Calculated properties

| Formula | Case | Method | Remark | IR intensity per cell from the dynamic dipole normal to the surface [km/mol] |
|---|---|---|---|---|
| alpha-cristobalite SiO2 (101) surface carrying 4.9 × 10¹⁴ single silanols/cm² | band of the rock of CH3 bonded to C (mixed with the wag of CH2 bonded to C and Mo; the lower in wavenumber of 2 such; one mode per cell) at the reacting site after the step O-MoCl4* + BEt3 → O-MoEtCl3* + BEt2Cl (earlier: MoCl5 binds at O-H and loses Cl as HCl), 1.6 nm² cell | r2SCAN+rVV10 | not checked against measurements; the product may have lower forms | 46 |